[r2SCAN meta-GGA] N2PdSc2 (space group I4/mmm, tetragonal): mass per unit volume = 5.97 g/cc, formation energy ΔEcp relative to the most competing phases = 87 meV atom⁻¹, E_coh = 6.00 eV/atom, total density of states (TDOS) at EF = 0.07 per eV per atom
[r2SCAN meta-GGA] BLaMo2Si2 (space group P4/mmm, tetragonal): mass per unit volume = 6.47 g/cc, formation energy ΔEcp relative to the most competing phases = 68 meV atom⁻¹, E_coh = 5.64 eV/atom, total density of states (TDOS) at EF = 0.44 per eV per atom
[r2SCAN+rVV10] LiO2Sc (space group I41/amd, tetragonal): mass per unit volume = 3.47 g/cc, formation energy ΔEcp relative to the most competing phases = -72 meV atom⁻¹, E_coh = 6.18 eV/atom
[r2SCAN meta-GGA] InLi2Mg2 (space group R3m, rhombohedral), no spin: mass per unit volume = 2.99 g/cc, total density of states (TDOS) at EF = 0.251 per eV per atom
[r2SCAN+rVV10] CHf2In3 (space group P-3m1, trigonal): mass per unit volume = 10.10 g/cc, formation energy ΔEcp relative to the most competing phases = 35 meV atom⁻¹, E_coh = 5.36 eV/atom, total density of states (TDOS) at EF = 0.24 per eV per atom
[r2SCAN meta-GGA] Bi2(IO3)3(IO4) (space group P212121): mass per unit volume = 6.22 g/cc, formation energy ΔEcp relative to the most competing phases = -7 meV atom⁻¹, E_coh = 3.06 eV/atom
[r2SCAN+rVV10] Na3S4V (space group I-43m, cubic): mass per unit volume = 2.43 g/cc, formation energy ΔEcp relative to the most competing phases = 31 meV atom⁻¹, E_coh = 3.79 eV/atom
[r2SCAN meta-GGA] BaCl2O8 (space group Fddd, orthorhombic): mass per unit volume = 3.26 g/cc, formation energy ΔEcp relative to the most competing phases = 114 meV atom⁻¹, E_coh = 3.20 eV/atom [experiment: BaCl2O8 (hexagonal): density 3.681 g/cm³ (298 K)]
[DFT (PBE)] Sb7Y (space group Pm-3m, cubic): mass per unit volume = 6.36 g/cc, formation energy ΔEcp relative to the most competing phases = 135 meV atom⁻¹, E_coh = 3.04 eV/atom, total density of states (TDOS) at EF = 0.57 per eV per atom
[r2SCAN meta-GGA] ordered Ga0.2Al0.8 (space group Cmcm, orthorhombic): mass per unit volume = 3.63 g/cc, E_coh = 3.42 eV/atom, total density of states (TDOS) at EF = 0.353 per eV per atom
[r2SCAN meta-GGA] Ag2O3Ti (space group C2/m, monoclinic): mass per unit volume = 6.51 g/cc, formation energy ΔEcp relative to the most competing phases = 3 meV atom⁻¹, E_coh = 4.89 eV/atom
[r2SCAN meta-GGA] Ir2MgSn (space group Fm-3m, cubic): mass per unit volume = 13.94 g/cc, formation energy ΔEcp relative to the most competing phases = 18 meV atom⁻¹, total density of states (TDOS) at EF = 0.43 per eV per atom
[DFT (PBEsol)] CaRhSi2 (space group Cmcm, orthorhombic): mass per unit volume = 4.64 g/cc, total density of states (TDOS) at EF = 0.44 per eV per atom
[r2SCAN meta-GGA] Cs2Mo2O7 (space group P21/c, monoclinic): mass per unit volume = 4.45 g/cc, E_coh = 5.19 eV/atom
[r2SCAN meta-GGA] O4SeTe (space group P-4, tetragonal): mass per unit volume = 4.74 g/cc, formation energy ΔEcp relative to the most competing phases = 21 meV atom⁻¹, E_coh = 3.57 eV/atom [experiment: O4SeTe (Cc): density 4.927 g/cm³ (X-ray diffraction)]
[r2SCAN+D4] GeS (space group Cmcm, orthorhombic): mass per unit volume = 3.59 g/cc, formation energy ΔEcp relative to the most competing phases = 27 meV atom⁻¹ [experiment: GeS (amorphous): density 3.31 g/cm³ (red-brown form, specific gravity)]